Calculations on the Zr(Si)-Al(Si) complex in α-quartz SiO2 in P3221, trigonal (total magnetic moment 2 μB for q = +1 and 1 μB for q = 0, metastable configuration at q = 0) with DD-r2SCAN (remark: it has rearranged away from the named sites; the same atoms are lower as another defect; such values missed their lab check) yield a vertical transition energy for radiative electron capture, initial charge state +1 of 5.78 eV, an optical ionization energy (vertical) for electron detrapping from charge 0 of 10.24 eV, a vertical PL energy, valence band hole captured by the defect at q = 0 of 0.34 eV and an E_abs for hole photoemission to the valence band from q = +1 (vertical) of 4.80 eV.
With HISS, we obtain for the point defect Ti(C) in cubic diamond (C) (total spin moment of 1 μB in the +1 charge state and 0 μB in the 0 charge state) (remark: such values missed their lab check) a vertical transition energy for radiative electron capture, initial charge state +1 of 5.39 eV and an E_abs for hole photoemission to the valence band from q = +1 (vertical) of 0.63 eV.
Calculations on Ag on Al's site in wurtzite AlN in P63mc (net spin 3 μB at charge +1 and 2 μB at charge 0) with HISS (remark: such values missed their lab check) yield a vertical transition energy for radiative electron capture, initial charge state +1 of 4.65 eV, an optical ionization energy (vertical) for electron detrapping from charge 0 of 5.73 eV, a vertical PL energy, valence band hole captured by the defect at q = 0 of 0.89 eV and an E_abs for hole photoemission to the valence band from q = +1 (vertical) of 1.97 eV.
Calculations on the point defect Au(Si) in zinc-blende Si0.5Ge0.5 (ordered-alloy cell, N↑ − N↓ equivalent to 2 μB with defect charge +1 and 1 μB with defect charge 0) with DD-r2SCAN (remark: the spin is unsure; a lower electronic state was found; such values missed their lab check) yield a vertical transition energy for radiative electron capture, initial charge state +1 of 0.81 eV, an optical ionization energy (vertical) for electron detrapping from charge 0 of 1.01 eV, a vertical PL energy, valence band hole captured by the defect at q = 0 of 0.08 eV and an E_abs for hole photoemission to the valence band from q = +1 (vertical) of 0.29 eV.
With DFT-HSE06, we obtain for the V(Zr)-V(O) complex in ordered Hf0.5Zr0.5O2 in Pc, monoclinic (O site, 1 Hf + 2 Zr neighbours at a mean 2.11 Å, net moment 0 μB at charge -2 and 1 μB at charge -3) (remark: the host also self-traps holes; such energies were too low in their lab check) a vertical PL energy, valence band hole captured by the defect at q = -3 of 3.86 eV.
Calculations on the point defect Os(Mg) in B1 MgO (total spin moment of 2 μB in the +2 charge state and 1 μB in the +1 charge state) with DD-r2SCAN (remark: such values missed their lab check) yield a vertical transition energy for radiative electron capture, initial charge state +2 of 3.84 eV, an optical ionization energy (vertical) for electron detrapping from charge +1 of 6.33 eV, a vertical PL energy, valence band hole captured by the defect at q = +1 of 2.29 eV and an E_abs for hole photoemission to the valence band from q = +2 (vertical) of 4.78 eV.
With DFT-HSE06, we obtain for the V(Ge)-Si(Ge) complex in diamond-cubic Ge (total spin moment of 2 μB in the -2 charge state and 1 μB in the -3 charge state) (remark: the spin is unsure; the pair isn't bound at some charges; depends on the cell's size; such energies were too low in their lab check) a vertical transition energy for radiative electron capture, initial charge state -2 of 0.15 eV, an optical ionization energy (vertical) for electron detrapping from charge -3 of 0.28 eV, a vertical PL energy, valence band hole captured by the defect at q = -3 of 0.51 eV and an E_abs for hole photoemission to the valence band from q = -2 (vertical) of 0.64 eV.
With DFT-HSE06, we obtain for S on C's site next to a vacancy of C in 4H-SiC in P63mc (on the hexagonal site of C and the quasi-cubic site of C, net spin 0 μB at charge +2 and 1 μB at charge +1) (remark: such energies were too low in their lab check) a vertical transition energy for radiative electron capture, initial charge state +2 of 0.86 eV, an optical ionization energy (vertical) for electron detrapping from charge +1 of 2.30 eV, a vertical PL energy, valence band hole captured by the defect at q = +1 of 0.84 eV and an E_abs for hole photoemission to the valence band from q = +2 (vertical) of 2.28 eV.
Calculations on the point defect V(B) in BN in F-43m, cubic (total magnetic moment 2 μB for q = +1 and 3 μB for q = 0, metastable configuration at q = +1) with HISS (remark: may be a broken-symmetry spin state; such values missed their lab check) yield a vertical transition energy for radiative electron capture, initial charge state +1 of 5.49 eV, an optical ionization energy (vertical) for electron detrapping from charge 0 of 6.30 eV, a vertical PL energy, valence band hole captured by the defect at q = 0 of 0.35 eV and an E_abs for hole photoemission to the valence band from q = +1 (vertical) of 1.16 eV.
With DFT-HSE06, we obtain for the V(Ga)-Ge(Ga) complex in alpha-GaN (total spin moment of 1 μB in the -1 charge state and 0 μB in the -2 charge state) (remark: such energies were too low in their lab check) a vertical transition energy for radiative electron capture, initial charge state -1 of 0.66 eV, an optical ionization energy (vertical) for electron detrapping from charge -2 of 1.88 eV, a vertical PL energy, valence band hole captured by the defect at q = -2 of 1.33 eV and an E_abs for hole photoemission to the valence band from q = -1 (vertical) of 2.55 eV.
With DFT-HSE06, we obtain for the point defect Hg(In) in cubic In2O3 (In site with 6 O ligands, mean bond length 2.19 Å, net spin moment 1 μB when the charge is 0 and 0 μB when it is -1) (remark: such energies were too low in their lab check) a vertical transition energy for radiative electron capture, initial charge state 0 of 0.17 eV and an optical ionization energy (vertical) for electron detrapping from charge -1 of 1.83 eV.
Calculations on the point defect Na(Al) in α-Al2O3 (total spin moment of 1 μB in the -1 charge state and 0 μB in the -2 charge state) with HISS (remark: such values missed their lab check) yield a vertical transition energy for radiative electron capture, initial charge state -1 of 5.76 eV, an optical ionization energy (vertical) for electron detrapping from charge -2 of 8.94 eV, a vertical PL energy, valence band hole captured by the defect at q = -2 of 0.51 eV and an E_abs for hole photoemission to the valence band from q = -1 (vertical) of 3.68 eV.
With DD-r2SCAN, we obtain for the point defect Ni(Sn) in tetragonal rutile SnO2 (total magnetic moment 0 μB for q = 0 and 1 μB for q = -1, metastable configuration at q = -1) (remark: a lower electronic state was found; such values missed their lab check) a vertical transition energy for radiative electron capture, initial charge state 0 of 1.47 eV, an optical ionization energy (vertical) for electron detrapping from charge -1 of 3.41 eV, a vertical PL energy, valence band hole captured by the defect at q = -1 of 0.57 eV and an E_abs for hole photoemission to the valence band from q = 0 (vertical) of 2.52 eV.
With HISS, we obtain for the Ti(Hf)-Mg(Hf) complex in m-HfO2 (total magnetic moment 0 μB for q = 0 and 1 μB for q = -1, metastable configuration at q = -1) (remark: one charge is never the lowest (negative U); the host also self-traps holes; such values missed their lab check) a vertical PL energy, valence band hole captured by the defect at q = -1 of 2.68 eV and an E_abs for hole photoemission to the valence band from q = 0 (vertical) of 5.18 eV.
Calculations on the V(Ga)-Ca(Ga) complex in beta-Ga2O3 (Ga sites: CN = 4 to O, d_avg = 1.84 Å, and CN = 6 to O, d_avg = 2.00 Å, M = 1 μB (q = -1), 0 μB (q = -2)) with DD-r2SCAN (remark: one charge is never the lowest (negative U); such values missed their lab check) yield a vertical transition energy for radiative electron capture, initial charge state -1 of 0.55 eV and an optical ionization energy (vertical) for electron detrapping from charge -2 of 4.11 eV.
With HISS, we obtain for the Si(N)-Al(Si) complex in beta-Si3N4 in P63/m, hexagonal (N site with 3 Si ligands, mean bond length 1.74 Å, net spin moment 0 μB when the charge is 0 and 1 μB when it is -1, metastable geometry at charge 0) (remark: a lower electronic state was found; one charge is never the lowest (negative U); the pair isn't bound at some charges; such values missed their lab check) a vertical transition energy for radiative electron capture, initial charge state 0 of 1.75 eV, an optical ionization energy (vertical) for electron detrapping from charge -1 of 4.51 eV, a vertical PL energy, valence band hole captured by the defect at q = -1 of 2.12 eV and an E_abs for hole photoemission to the valence band from q = 0 (vertical) of 4.87 eV.